First-principles data

## monoclinic Ga2ScYN4 (Cm), under 6 GPa
PBE results
theoretical smallest direct gap: 1.412 eV